Simulation summary

a single Co adatom on one layer of pseudomorphic Pt on Ru(0001)
functional: transition-state theory on PBEsol with r2SCAN+rVV10's prefactor
remark: not checked against measurements; the added element's arrangement is assumed
single-path hopping rate in the most favorable direction at 25 °C: 3.6e+10 s⁻¹
single-path hopping rate in the most favorable direction at 100 °C: 8.3e+10 s⁻¹

the reaction Al(acac)* → Al* + acac* on Rh(111), acac: acetylacetonate
functional: harmonic transition-state theory on rev-vdW-DF2
remark: this method missed its lab check on barriers
log10(k_f/s⁻¹) at 200 °C: -5.4
log10(k_f/s⁻¹) at 300 °C: -2.6
log10(k_f/s⁻¹) at 400 °C: -0.5
lg(k_rev/s⁻¹) at 300 °C, site-normalised, unit coverages: 9.6

surface reaction AlH2(Me-amd)(ads) → AlH2(ads) + Me-amd(ads) on Ni(111), Me-amd: N,N'-dimethylacetamidinate
functional: rev-vdW-DF2
remark: a reactant or product has no intact minimum; further bonds break past the saddle
d(Al–N) at the transition state for the bond being cleaved: 2.47 Å
rigid-slab imaginary frequency at the first-order saddle point, given as a positive number: 145 cm-1
q_ads(TS), net Bader charge: 0.24 e
ZPVE correction to the forward barrier height: -0.08 eV

tetragonal (P42/nmc) ZrO2 with Y on 12.5% of the cation sites and compensating vacancies on 3.12% of the O sites, clamped to the polar phase's (111) plane at +2% biaxial strain, in its own lowest orientation, one quasi-random Zr28Y4O62 cell
functional: DFT-LDA
remark: not checked against measurements; the tetragonal cell is distorted, and is tetragonal only on average
min(a_pc, b_pc, c_pc): 5.116 Å
intermediate edge length of the pseudocubic cell: 5.122 Å
longest pseudocubic lattice parameter: 5.143 Å

monoclinic Hf1 O4 Zr1 (space group Pc), vacancy–C defect pair (V_O–C_O), polar orthorhombic phase, Hf and Zr in alternate (001) planes, charge -1, spin 1/2, on the O site with 1 Hf and 2 Zr at a mean 2.11 Å and the O site with 2 Hf and 2 Zr at a mean 2.19 Å, about C1 symmetry, nucleus: Hf with 5 O at 2.08 to 2.21 Å and 1 C at 2.12 Å, 3.93 Å from the atom with the most spin
functional: HSE06 hybrid DFT
remark: this charge is never the stable one
net unpaired spin inside the atomic Voronoi polyhedron: 0.134 electrons
s-orbital spin population in the atom's PAW sphere: 0.001 electrons
p-orbital spin population in the atom's PAW sphere: 0.003 electrons
d-projected spin magnetization within the atom's PAW sphere: 0.052 electrons

a-InGaZnO (In:Ga:Zn = 1:2:1), O atom (bonded to 2 Ga and 1 Zn; 2.97 Å from the defect) at interstitial H (charge -1; as H on metal; nearest metals Zn at 1.6 Å, In at 2.2 Å, Ga at 2.2 Å, Ga at 3.3 Å and Zn at 3.6 Å)
functional: LAK on r2SCAN geometries
remark: such values missed their lab check; a learned potential made the glass; usually not the lowest form at this charge; includes a lasting rearrangement of the glass
oxygen-17 quadrupolar coupling C_Q: 3.04 MHz

(101) tetragonal Mo1 Si2 surface (space group I4/mmm), C11b-type, relaxed 1×1 slab of thickness 17.8 Å, cleaved between layers 0.98 Å apart, Si termination top and bottom
functional: r2SCAN meta-GGA
workfunction: 5.08 eV
observed: Mo1 Si2 (I4/mmm): work function 4.73 eV

a-InGaZnO (In:Ga:Zn = 2:1:2), In atom (bonded to 6 O; 2.76 Å from the defect) at an O vacancy holding two H (charge +2; as one H on metal and a hydroxyl; the missing O was bonded to 2 In and 2 Zn; nearest metals In at 2.2 Å, In at 2.6 Å, Zn at 2.7 Å, Zn at 3.0 Å and In at 3.8 Å)
functional: HSE06 on r2SCAN geometries
remark: such values missed their lab check, which had only other elements; a learned potential made the glass; the structure isn't a minimum in HSE06
¹¹⁵In nuclear quadrupole coupling constant (C_Q): 328 MHz

single Ni atom on freestanding 1T-SnS2 monolayer with two S vacancies at nearest sites on opposite faces
functional: r2SCAN+rVV10
remark: this method missed its lab check
maximum binding energy over all sites, relative to the free atom (positive = bound): 4.94 eV
penetration transition-state energy vs. free atom: -3.28 eV
ΔE at the most stable site vs. bulk Ni: -0.10 eV
E_TS for penetration vs. bulk Ni: 1.57 eV
ΔE at the most stable site, relative to an adatom on the defect-free sheet: -0.58 eV
energy of the penetration transition state referenced to the adatom on the pristine sheet: 1.09 eV

bixbyite In2O3 (space group Ia-3), Cu-on-In substitution (Cu_In), In site with S6 symmetry, neutral charge state, 2 unpaired electrons, defect concentration 1×10²⁰ cm⁻³
functional: PBEsol (partly with r2SCAN force constants) + T-matrix and Boltzmann transport
remark: the same calculation in r2SCAN missed its lab check; leaves out scattering by the defect's spin or reorientation
κ_L reduction at room temperature: 4.4 %
defect-induced thermal resistivity at room temperature: 3.6 m K/kW

bare Ir(111), surface Ir atom (bonded to 9 Ir, and to O of the adsorbate; 0.1 Å above the adsorbate-free surface's top heavy atom) beside intact adsorbed HCOOH, coverage 0.98 per nm²
functional: r2SCAN on r2SCAN+rVV10 geometries
initial-state Bader charge of Ir (no core hole): 0.14 e
Q_Bader of Ir (final state, incl. core-hole charge): -0.02 e

a-InGaZnO (In:Ga:Zn = 2:3:1), O atom (bonded to 3 In and 1 Zn; 2.65 Å from the defect) at an O vacancy holding one H (charge -1; as H on metal; the missing O was bonded to 2 In, 1 Ga and 1 Zn; nearest metals In at 1.5 Å, In at 1.8 Å, In at 2.6 Å, In at 2.8 Å and Ga at 3.4 Å)
functional: r2SCAN meta-GGA
remark: not checked against measurements; a learned potential made the glass; metals trap two of the electrons, and in HSE06 such forms are almost never as stable as charge +1; without the cell's charged background, about 0.2 eV higher per unit of positive charge; with the core hole its sign may differ
O 1s BE shift (initial state only) vs. mean O BE of the defect-free film: 0.07 eV
initial-state oxygen 1s core-electron binding energy minus that of the same atom without the defect: 0.28 eV